First-principles data

Pb2ZrTiO6 (PZT 50/50) [P4mm], neutral O vacancy (next to 2 Ti), 30-site supercell
functional: PBE0
remark: doubtful
calculated widest band gap in the vicinity of the Fermi level: 1.904 eV

TaWS3Se [P1], Bi-for-Se substitution (next to 2 Ta and 1 W), 1 of 4 replaced
functional: r²SCAN+D3(BJ)
density of electronic states g(E) within roughly 0.4 eV on either side of the Fermi level: 0.358 states/eV per atom

CaMg5P4 [P-3m1], neutral P vacancy (next to 3 Ca and 4 Mg), 40-site supercell
functional: DFT-PBEsol
remark: doubtful: the moment doesn't fit the electron count, so bands are partly filled on this k-mesh
calculated widest band gap in the vicinity of the Fermi level: 0.771 eV
calculated HOMO-LUMO energy gap ΔEHL: 0.000 eV

BaMg6Ag2Au2 [Amm2]
functional: DFT (LDA)
remark: doubtful: it includes the strain energy of another functional's geometry
formation energy referenced to the P-6m2 phases of BaMg6Ag4 and BaMg6Au4: -9.151 meV atom⁻¹

ScAuAgGa [F-43m], (110) surface, 4.6 Å film
functional: TM
remark: doubtful: it includes the strain energy of another functional's geometry
surface formation energy: 1.35 J m⁻²

V6Fe7 [R-3m]
functional: DFT-PBEsol
remark: doubtful
enthalpy of formation: -0.16 eV atom⁻¹

NbCu2(11-20) surface [P6/mmm], film thickness 10.6 Å
functional: PET-MAD-S 1.6 (machine-learned potential)
surface formation energy: 2.26 J m⁻²

6R-TaS2 [R3m], Mn substituting for Ta (site 1 of 2), 1 in 8
functional: r²SCAN+rVV10
a-axis lattice constant: 3.365 angstrom
mean dopant-site bond length (CN = 6): 2.429 angstrom

ZnAl2O4 spinel [Fd-3m], Ni substituting for Al, 1 in 16
functional: DFT-r2SCAN
energy of substitution: 5.94 eV

Ba3Fe2InO9 [P-3m1], Mn substituting for Fe, 1 in 4
functional: DFT-PBEsol
density of electronic states g(E) within roughly 0.4 eV on either side of the Fermi level: 0.229 states/eV per atom
spin polarization around the Fermi energy: 20.74 %
total spin moment ms of the cell: 12.99 μ_B
largest local spin magnetic moment μ_spin: 2.641 μ_B

InGa5As3Sb3 [Cm], Hg-for-Ga substitution (site 4 of 5), Hg doping level: 10%
functional: r²SCAN+D3(BJ)-ATM+SOC
calculated HOMO-LUMO energy gap ΔEHL: 0.000 eV

RbAuTe [P63/mmc], K-for-Rb substitution, 1 of 8 replaced
functional: DFT-r2SCAN
a-axis lattice constant: 4.731 angstrom
length of lattice vector c: 10.39 angstrom
mean dopant-site bond length (CN = 12): 3.750 angstrom
relative change in volume per atom: -0.842 %

La4SnSb2 [I-42d], neutral Sb vacancy, supercell size: 28 atoms, reference: pure elements
functional: DFT-r2SCAN
defect formation enthalpy ΔHf: 4.13 eV

Hf4C2SbAs(11-20) surface [P-6m2], film thickness 8.4 Å
functional: r²SCAN+D3(BJ)-ATM
density of electronic states g(E) within roughly 0.2 eV on either side of the Fermi level: 0.352 states/eV per atom

Pd2Ni [P-1]
functional: PBEsol+DMFT
calculated band gap: 0.00 eV

Cs5AuO2Te [P4/mmm]
functional: DFT-PBEsol
volume per atom: 37.7 Å3/atom

TlSnBr3 [R3c]
functional: RS-DDH
calculated widest band gap in the vicinity of the Fermi level: 2.158 eV
calculated HOMO-LUMO energy gap ΔEHL: 2.158 eV

BeZnSn2As4 [I-4], (100) surface, 8.6 Å film
functional: DFT-HSE06
surface formation energy: 0.85 J m⁻²

InGa3Al2Sb6 [P2], B-for-Ga substitution (6-fold site), 1 of 12 replaced
functional: DFT-PBEsol
density of electronic states g(E) within roughly 0.4 eV on either side of the Fermi level: 0.400 states/eV per atom

Ti2ZrCo3 [P4/mmm]
functional: DFT-PBEsol
a-axis lattice constant: 2.914 angstrom
length of lattice vector c: 9.530 angstrom
ρ_calc: 7.465 g cm⁻³
mean nearest-neighbour (NN) spacing: 2.525 angstrom
mean bond length at the Co site for 4-fold coordination: 2.478 angstrom

HfTa2NbC4 [R3m], W-for-Hf substitution, 1 of 4 replaced
functional: WC
density of electronic states g(E) within roughly 0.4 eV on either side of the Fermi level: 0.313 states/eV per atom

Pd3AgZn [C2/m]
functional: DFT-r2SCAN
density of electronic states g(E) within roughly 0.2 eV on either side of the Fermi level: 0.340 states/eV per atom

Al2SiO5 [Pnnm], Hg substituting for Al (5-fold site), 1 in 8
functional: r²SCAN+rVV10
energy of substitution: 10.03 eV

Sr2PtNi3Sb4 [P-4m2], neutral Sb-on-Ni antisite (5-fold site), 30-atom cell
functional: DFT-r2SCAN
average outward displacement of the defect's nearest neighbors: 0.293 angstrom
maximum atomic displacement in the host lattice: 0.734 angstrom

LaCuNiGe2(100) surface [I-4m2], film thickness 8.3 Å
functional: DFT-r2SCAN
mean nearest-neighbour (NN) spacing: 2.488 angstrom
z_max − z_min of the slab's atomic positions: 6.657 angstrom
shortest interatomic distance d_min: 2.345 angstrom

CsHIF7 [P-1], K-for-Cs substitution, 1 of 4 replaced
functional: DFT-PBEsol
energy of substitution: 0.27 eV

Ca2TiO4 [Fddd], neutral Ti-on-Ca antisite, supercell size: 28 atoms, reference: pure elements
functional: MACE-MPA-0 (machine-learned potential)
defect formation enthalpy ΔHf: 2.05 eV

In5P3Sb2 [C2]
functional: r²SCAN+D3(BJ)
remark: doubtful: it includes the strain energy of another functional's geometry
enthalpy of formation: -0.28 eV atom⁻¹

NaYCoWO6 [P21], neutral Y vacancy, 40-site supercell
functional: HISS
calculated HOMO-LUMO energy gap ΔEHL: 2.395 eV
total spin moment ms of the cell: 15 μ_B
largest local spin magnetic moment μ_spin: 3.235 μ_B

WMo2S5Te [P3m1]
functional: SG4
calculated HOMO-LUMO energy gap ΔEHL: 0.070 eV

CsNdS2(11-20) surface [R-3m], film thickness 6.3 Å
functional: r²SCAN+SOC
remark: doubtful: it includes the strain energy of another functional's geometry
surface formation energy: 0.61 J m⁻²

PtSnSe [Pca21]
functional: optB88-vdW
remark: doubtful: it includes the strain energy of another functional's geometry
enthalpy of formation: -0.46 eV atom⁻¹